crystal & symmetry & system & functional & E$_{vac}$ − E$_{F}$ [eV] & measured \\
\hline
Hf$_{5}$Si$_{3}$N & P6$_{3}$/mcm & (11$\bar{2}$2) face & r²SCAN & 3.77 & - \\
In2BiSe & I41/amd & (001) surface & r2SCAN+rVV10 & 4.32 & - \\
PtZnSn & F-43m & (110) surface & r²SCAN & 4.53 & - \\
YMg$_{2}$Si$_{2}$ & P$\bar{3}$m1 & (10$\bar{1}$3) face & r²SCAN & 3.87 & - \\
Zr3Cu4Si4 & Immm & (121) surface & r²SCAN & 4.30 & - \\
Nb$_{4}$SiTe$_{4}$ & Pbam & (010) face & r2SCAN+rVV10 & 5.01 & - \\
Mg$_{2}$IrCu$_{3}$ & R$\bar{3}$m & (01$\bar{1}$2) face & r²SCAN & 4.07 & - \\
Zr2Au3Al4 & Cmce & (101) surface & r²SCAN & 4.38 & - \\
CoNi$_{3}$Si$_{8}$ & Pm$\bar{3}$m & (111) face, spin polarization neglected & r²SCAN & 4.83 & - \\
ZrGe2 & Cmcm & (021) surface & r²SCAN & 4.67 & - \\
Cs$_{2}$Sb$_{3}$Te$_{6}$ & C2/m & (131) face & r2SCAN+rVV10 & 4.28 & - \\
Ta$_{3}$Ga$_{2}$N & P4$_{1}$32 & (310) face & r2SCAN+rVV10 & 4.24 & - \\
Pt$_{2}$NiGe & Fmmm & (111) face, spin polarization neglected & r²SCAN & 5.08 & - \\
Zr$_{5}$N$_{2}$ & C2/c & (110) face & r2SCAN+rVV10 & 3.52 & - \\
AlB2-type CrB2 & P6/mmm & (10-11) surface & r²SCAN & 4.94 & CrB2 (P6/mmm): work function = 3.36 eV (probably effective work function, thermionic emission) \\
Sc3Te & Cmcm & (131) surface & r2SCAN+rVV10 & 3.40 & - \\
Y$_{6}$GaTe$_{3}$Se$_{2}$ & C2/m & (010) face & r2SCAN+rVV10 & 2.81 & - \\
D019 Fe3Sn & P63/mmc & (11-20) surface & r²SCAN & 4.15 & - \\
TmLuOs & Pnma & (011) surface & r²SCAN & 2.97 & - \\
MgNiIr & Imma & (211) surface & r²SCAN & 4.31 & - \\
ZrNbGa & I4/mmm & (001) face & r²SCAN & 3.25 & - \\
Nb$_{5}$Ga$_{4}$ & P6$_{3}$/mcm & (10$\bar{1}$2) face & r²SCAN & 4.02 & - \\
Cu$_{3}$In & Pmmn & (010) face & r²SCAN & 4.36 & - \\
YTi4N5 & Immm & (010) surface & r²SCAN & 2.48 & - \\